Calculated properties

formula, space group, theory, C33 [GPa], C44 [GPa], Voigt-Reuss-Hill Poisson ratio ν_VRH, longitudinal wave speed cL in a polycrystal [km s⁻¹], polycrystalline transverse sound velocity [km s⁻¹], Debye temperature derived from elastic moduli [K]
RhAg₃Cu₄, No. 139, r2SCAN, 141.0, 87.09, 0.404, 4.218, 1.697, 238.0
TaWNb₂Si₄P₄, No. 107, PBEsol, 422.5, 103.7, 0.237, 6.923, 4.064, 548.6